compound  symmetry  case  experiment  functional  remark  result
LuFeNO  P4/mmm  (110) surface, 6.9 Å film  -  GGA-PBEsol  -  density of states within about 0.2 eV of the Fermi level 0.709 states/eV per atom; spin polarisation near the Fermi level -80.86 %; largest spin moment on one atom 3.413 μB
La3NiInSbS6  P1  pair arrangement: intermediate  -  r2SCAN+rVV10  not the ground state; doubtful: the reference from which the result counts may be unsound  interaction energy of the pair (negative for attraction) -2.551 eV
NbPd2  Immm  -  -  r2SCAN+rVV10  -  density of states within about 0.4 eV of the Fermi level 0.609 states/eV per atom
anti-ThCr2Si2-type La2BiO2  -  Nb substitutional on Bi, sublattice concentration 1/5  -  GGA-PBEsol  -  substitution energy 5.07 eV
Pd5Ag4Zn  P4/mmm  (110) slab, 8.0-Å-thick slab  -  GGA-PBEsol  -  surface energy 1.49 J/m2
V7Ru  I4/mmm  -  -  AM05  -  calculated band gap 0.00 eV
GaSb  -  (100) film, about 14 Å thick, with As for the outermost Sb  -  GGA-PBEsol  doubtful  work function 4.34 eV
Heusler YCu2In  Fm-3m  (110) slab, 6.9-Å-thick slab  -  LDA  -  work function 3.53 eV
La6NSe3S2  C2/m  (010) slab, 12.3-Å-thick slab  -  WC  doubtful: it includes the strain energy of another functional's geometry  surface energy 1.02 J/m2
Al2O3  Pbcn  Zr substituting for Al, 1 in 16  -  AM05  doubtful: it includes the strain energy of another functional's geometry  substitution energy 1.89 eV
Sc3Zn4Si2  P-62m  (10-10) slab, 5.6-Å-thick slab  -  HISS  -  density of states within about 0.2 eV of the Fermi level 0.318 states/eV per atom
Ga3AlP4  I-42m  Ge substitutional on Ga (site 2 of 2), sublattice concentration 1/15  -  r²SCAN  -  substitution energy 2.03 eV
AuInSb  F-43m  (110) surface, 11.8 Å film  -  r2SCAN-L  -  density of states within about 0.2 eV of the Fermi level 0.539 states/eV per atom
Hf2TlC MAX phase  -  S substitutional on C, x_S = 12.5%  -  OFR2  -  density of states within about 0.4 eV of the Fermi level 0.303 states/eV per atom
Ti3W4  R-3m  (0001) slab, 19.0-Å-thick slab  -  GGA-PBEsol  -  surface energy 3.34 J/m2
Co  Fm-3m  -  a = 3.54 Å (fcc, 300 K)  r²SCAN  -  lattice constant a 3.515 Å